Computed values

r2SCAN run on Ca2Ni12Si7 in P-6 finished: bulk modulus = 162 GPa
r2SCAN run on Zr5Sb4 in P63/mcm, 121Sb Mössbauer spectrum finished: mean isomer shift against InSb = 1.69 mm/s
r2SCAN run on Ta4Mo in I4/m, tetragonal finished: elastic constant (C16) = 7.4 GPa
r2SCAN+rVV10 run on C12H12CdCl2N2O2 in P-1 finished: hole mass (at 7° from [1−1−1]) = 2.7 m_e, hole mass (at 15° from a) = 5.3 m_e, hole mass (at 8° from [11−1]) = 16 m_e
r2SCAN run on Mg2Ag3Au3 in Immm finished: colour CIELAB (L*) = 93, colour CIELAB (a*) = -3, colour CIELAB (b*) = 14, colour CIELAB (C*) = 14
r2SCAN+rVV10 run on Sr3Ag2Bi4 in C2/m, monoclinic finished: bulk modulus = 42 GPa
r2SCAN run on Sr5Si3 in I4/mcm, tetragonal finished: wavelength (dip in reflectance) = 720 nm, reflectance (dip in reflectance) = 36 %
r2SCAN run on Zr3Rh2Ir in Cmmm, orthorhombic finished: permittivity at 633 nm (ε1) = -4.7, permittivity at 633 nm (ε2) = 10